DFT results

[DFT-r2SCAN] ScGaO3 (space group P6_3cm), (10-10) slab: surface energy σ = 1.36 J m⁻²
[r2SCAN+rVV10] As2Se2S (space group C2/m), (0 0 1) slab: surface energy σ = 0.26 J m⁻²